Simulation summary

| Formula | Space group | System | Method | E_surf [J/m²] | lab value |
|---|---|---|---|---|---|
| fcc Ga(331) | - | - | DFT (PBEsol) | 0.60 | Ga (Cmce): mean surface energy 0.767 J/m² (283 to 293 K) |
| CuRh₂Pr₂(100) | C2/c, no. 15 | - | r2SCAN meta-GGA | 1.20 | - |
| Sc₅SbTe₄(101̄1) | R3̄m, no. 166 | - | r2SCAN+rVV10 | 0.94 | - |
| HfNiGa | P-62m | (11-21) surface, no spin | r2SCAN meta-GGA | 1.97 | - |
| Be₄Ru(130) | Cmcm, no. 63 | - | r2SCAN meta-GGA | 2.25 | - |
| Sc₃CO₂(103) | Immm, no. 71 | - | r2SCAN meta-GGA | 1.34 | - |
| Bi₂TeO₆(101) | Cmce, no. 64 | - | r2SCAN meta-GGA | 0.95 | - |
| rock-salt TaN(100) | - | - | r2SCAN meta-GGA | 1.18 | - |
| geikielite (TiMgO₃) | - | (101̄7) facet | r2SCAN+U | 1.20 | - |
| ZnMgO₂(210) | Pna2₁, no. 33 | - | r2SCAN meta-GGA | 1.34 | - |
| Sn₃Sr₁₄As₁₂(101̄4) | R3, no. 146 | - | r2SCAN+rVV10 | 0.81 | - |
| AlF3 | Pm-3m | (210) surface | r2SCAN+rVV10 | 1.08 | - |